{"formula": "formation of NH2NH* and H* from N2H4* on the Ir(111) slab with EtCp preadsorbed at a surface density of 1.9 nm⁻²", "case": "cell cross-section 1.61 nm^2", "xc": "harmonic transition-state theory on r2SCAN+rVV10//rev-vdW-DF2", "remark": "the same calculation in rev-vdW-DF2 missed its lab check on clean surfaces' barriers", "log10 of the forward rate constant in s⁻¹ (200 °C)": 5.7, "log10 of the forward rate constant in s⁻¹ (300 °C)": 6.8, "log10 of the forward rate constant in s⁻¹ (400 °C)": 7.5, "log10 of the backward rate constant in s⁻¹ (300 °C, per site at unit coverages)": 5.7}
{"formula": "reaction tmeda* → CH3N(CH3)CH2CHN(CH3)CH3* + H* on Co/Si-terminated CoSi2(110)", "case": "tmeda: tetramethylethylenediamine", "xc": "harmonic transition-state theory on rev-vdW-DF2", "remark": "this method missed its lab check on barriers", "log10 of the forward rate constant in s⁻¹ (200 °C)": 6.4, "log10 of the forward rate constant in s⁻¹ (300 °C)": 7.8, "log10 of the forward rate constant in s⁻¹ (400 °C)": 8.8, "log10 of the backward rate constant in s⁻¹ (300 °C, per site at unit coverages)": 4.1, "log10 of the reaction probability per collision from the gas (300 °C)": -0.1}